{"formula": "Ti3SiC2", "sg": "P63/mmc", "case": "Ge on Si's site", "xc": "DFT (r2SCAN)", "q_Bader(Ge) [e]": -1.00, "local magnetic moment on Ge [Bohr magnetons]": 0, "defect relaxation volume [Å3]": 1.7, "shortest Ge-Ti interatomic distance [Å]": 2.70, "shortest Ge-Si interatomic distance [Å]": 3.09}
{"formula": "α-Ge", "case": "Bi-Bi pair (Bi_Ge–Bi_Ge), at the measured lattice, charge 0, atom: Ge with 3 Ge at 2.42 to 2.48 Å and 1 Bi at 2.66 Å, 2.7 Å from the defect", "xc": "DFT (r2SCAN)", "Ge Bader charge q (ground state) [e]": -0.07, "defect-induced change in the Bader charge on germanium [e]": -0.07}